Calculated properties

When an N atom (in C6H14N; bonded to 2 C, and to Ge of the surface) of the adsorbed product of the step SiH3(NiPr2) → SiH3* + NiPr2* on bare (100)-oriented germanium surface with asymmetric dimers in a primitive (2×2) pattern (coverage 0.78 per nm²) is calculated with PBEsol ΔSCF on r²SCAN+rVV10 geometries (remark: its lab check passed, but had no case like this; the product may have lower forms), the core-level N 1s binding energy (from the vacuum level of the adsorbate-free surface, calibrated to one measured line) is 402.44 eV.
We ran BEEF-vdW on rescaled rev-vdW-DF2 geometries on inward migration of chlorine at the Al/Ru-terminated (110) surface of RuAl (1.3 Cl atoms/nm², from its most stable site on the surface to that 2.15 to 4.3 Å deep) (remark: not checked against measurements; the saddle leads to a state with a displaced host atom) and found that its overall barrier (without zero-point energy) is 6.88 eV.